First-principles data

BaAuAlGe2 (space group I4mm)
functional: PBEsol
bulk modulus: 72 GPa